MS-B86bl predicts that ScHf4Fe5 (space group P4/mmm) has a calculated bandgap of 0.00 eV.
r²SCAN predicts that KLaZrSnO6 (space group I-4) (+2% biaxial strain in the (110) plane) (remark: doubtful) has an E(ε) − E(0) of 10.91 meV atom⁻¹.
r²SCAN predicts that CdNbF6 (space group Fm-3m) has a calculated bandgap of 0.00 eV.
WC predicts that Ni4AuIn (space group C2/m) has a density of states within about 0.2 eV of the Fermi energy of 1.276 states/eV per atom.